Within r2SCAN+rVV10, Pb substituting for Zr in ZrTi2N3 (P-3m1) (1 in 8) is found to have a near-Fermi-level density of states (DOS, window half-width ≈ 0.4 eV) of 0.380 states/eV per atom.

The neutral Sc vacancy (8-fold site) in AgPdPt2Sc4 (R-3m) (periodic cell with 32 atoms) was studied in DFT-HSE06, where its near-Fermi-level density of states (DOS, window half-width ≈ 0.4 eV) equals 0.482 states/eV per atom.

Within DFT-r2SCAN, a Si dopant on a Ge site (site 4 of 4) in Ge7Sn5 (P2) (sublattice concentration 1/14) is found to have a near-Fermi-level density of states (DOS, window half-width ≈ 0.4 eV) of 0.056 states/eV per atom.

Within BEEF-vdW, a neutral O interstitial in MoTe8TiW2 (P-6m2) (periodic cell with 36 atoms) is found to have a near-Fermi-level density of states (DOS, window half-width ≈ 0.4 eV) of 0.311 states/eV per atom.

Within SCAN, CoPdO3 (R-3) is found to have a near-Fermi-level density of states (DOS, window half-width ≈ 0.4 eV) of 0.696 states/eV per atom.

Ti substituting for Zr (site 1 of 2) in Zr2InAl (I-4m2) (1 in 18) was studied in TM, where its near-Fermi-level density of states (DOS, window half-width ≈ 0.4 eV) equals 0.635 states/eV per atom.

Within DFT-HSE06, Ba2Mg6Sn3 (P31m) is found to have a near-Fermi-level density of states (DOS, window half-width ≈ 0.4 eV) of 0.302 states/eV per atom.

Within mBEEF, the neutral Ni vacancy in AlNiPdTi (F-43m) (periodic cell with 32 atoms) is found to have a near-Fermi-level density of states (DOS, window half-width ≈ 0.4 eV) of 0.716 states/eV per atom.

Ag2La3NiSn3 (P-62m) was studied in DFT-r2SCAN, where its near-Fermi-level density of states (DOS, window half-width ≈ 0.4 eV) equals 0.621 states/eV per atom.

Within HSEsol, YRuPbSi (P21/m) is found to have a near-Fermi-level density of states (DOS, window half-width ≈ 0.4 eV) of 0.282 states/eV per atom.

Within DFT-r2SCAN, a Hf dopant on a Ca site in AgAu2Ca2In3Y (Cm) (sublattice concentration 1/6) is found to have a near-Fermi-level density of states (DOS, window half-width ≈ 0.4 eV) of 0.431 states/eV per atom.

Within DFT-HSE06, C5V2Zr3 (C2/m) is found to have a near-Fermi-level density of states (DOS, window half-width ≈ 0.4 eV) of 0.298 states/eV per atom.

A neutral Nb antisite on the Ag site in AgCo3Nb2 (Ama2) (periodic cell with 36 atoms) was studied in DFT-PBEsol, where its near-Fermi-level density of states (DOS, window half-width ≈ 0.4 eV) equals 1.262 states/eV per atom, its spin polarisation of the electronic states near the Fermi level equals -1.23 %, its total magnetic moment per cell equals 0.862 μB and its maximum spin magnetic moment on a single atom equals 0.611 μB.

Within DFT-r2SCAN, O3SeZn2 (Pn-3m) is found to have a near-Fermi-level density of states (DOS, window half-width ≈ 0.4 eV) of 0.802 states/eV per atom.

A P dopant on a Cu site in orthorhombic Cu2GeSe3 (sublattice concentration 1/10) was studied in DFT-HSE06, where its near-Fermi-level density of states (DOS, window half-width ≈ 0.4 eV) equals 0.014 states/eV per atom.

HfNiRuZn (Pmmm) was studied in MS-B86bl, where its near-Fermi-level density of states (DOS, window half-width ≈ 0.4 eV) equals 0.257 states/eV per atom.

Within DFT-HSE06, a neutral Mg antisite on the Al site (site 2 of 3) in Al4Au3Ca2Mg (P-4m2) (periodic cell with 30 atoms) is found to have a near-Fermi-level density of states (DOS, window half-width ≈ 0.4 eV) of 0.417 states/eV per atom.

Within DFT-PBEsol, B4Co3Fe4Ni (Amm2) is found to have a near-Fermi-level density of states (DOS, window half-width ≈ 0.4 eV) of 0.934 states/eV per atom, a spin polarisation of the electronic states near the Fermi level of -26.17 % and a maximum spin magnetic moment on a single atom of 1.698 μB.

A neutral Sn antisite on the Mo site in MoSn5 (I4/mcm) (periodic cell with 24 atoms) was studied in HISS, where its near-Fermi-level density of states (DOS, window half-width ≈ 0.4 eV) equals 0.342 states/eV per atom.

Within DFT-HSE06, CoFeHfSi2 (I-4m2) is found to have a near-Fermi-level density of states (DOS, window half-width ≈ 0.4 eV) of 0.286 states/eV per atom.

A neutral Sc vacancy in Sc2CoNiGa10 (P4/mmm) (28-atom cell) was studied in DFT-r2SCAN, where its near-Fermi-level density of states (DOS, window half-width ≈ 0.4 eV) equals 0.322 states/eV per atom.

In experiments on FeNi3 (Pm-3m), the ordered moment is 2.97 μB (Cu3Au type (L1_2), for Fe, 298 K, neutron diffraction and magnetization). Within DFT-r2SCAN, awaruite (FeNi3) is found to have a near-Fermi-level density of states (DOS, window half-width ≈ 0.4 eV) of 0.617 states/eV per atom, a spin polarisation of the electronic states near the Fermi level of -59.31 % and a maximum spin magnetic moment on a single atom of 3.141 μB.

The neutral Se vacancy (next to 3 Ga and 3 In) in ordered In0.8Ga0.2Te0.6Se0.4 (Cm) (periodic cell with 30 atoms) was studied in DFT-r2SCAN, where its near-Fermi-level density of states (DOS, window half-width ≈ 0.4 eV) equals 0.341 states/eV per atom.

Within DFT-r2SCAN, W2Cr2CN3 (P-6m2) is found to have a near-Fermi-level density of states (DOS, window half-width ≈ 0.4 eV) of 0.558 states/eV per atom.

A Cd dopant on an Al site in AlCrCu (P4/nmm) (sublattice concentration 1/8) was studied in BEEF-vdW, where its near-Fermi-level density of states (DOS, window half-width ≈ 0.4 eV) equals 0.496 states/eV per atom.

Ge substituting for Sn (site 3 of 3) in Ca2Ag3AlSn4 (C222) (1 in 12) was studied in DFT-HSE06, where its near-Fermi-level density of states (DOS, window half-width ≈ 0.4 eV) equals 0.183 states/eV per atom.

A neutral Ca self-interstitial in Ca2HfP3Pt7 (I-4m2) (periodic cell with 26 atoms) was studied in DFT-HSE06, where its near-Fermi-level density of states (DOS, window half-width ≈ 0.4 eV) equals 0.260 states/eV per atom.

A Ni dopant on a Pt site (next to 12 Pt) in Pt7Sn (Fm-3m) (sublattice concentration 1/28) was studied in DFT-r2SCAN, where its near-Fermi-level density of states (DOS, window half-width ≈ 0.4 eV) equals 0.923 states/eV per atom, its spin polarisation of the electronic states near the Fermi level equals -8.62 % and its maximum spin magnetic moment on a single atom equals 1.189 μB.

Within DFT-PBEsol, a Sb dopant on an In site in CsCl-type InPd (sublattice concentration 1/16) is found to have a near-Fermi-level density of states (DOS, window half-width ≈ 0.4 eV) of 0.328 states/eV per atom.

Fe3Ir (R-3m) was studied in DFT-r2SCAN, where its near-Fermi-level density of states (DOS, window half-width ≈ 0.4 eV) equals 0.473 states/eV per atom, its spin polarisation of the electronic states near the Fermi level equals -24.38 % and its maximum spin magnetic moment on a single atom equals 3.004 μB.

Within DFT-r2SCAN, Al3Sc2Zn (Pmm2) (remark: doubtful) is found to have a near-Fermi-level density of states (DOS, window half-width ≈ 0.4 eV) of 0.486 states/eV per atom.

A neutral Sn antisite on the Ag site in AgBiSn (F-43m) (periodic cell with 24 atoms) was studied in DFT-r2SCAN, where its near-Fermi-level density of states (DOS, window half-width ≈ 0.4 eV) equals 0.345 states/eV per atom.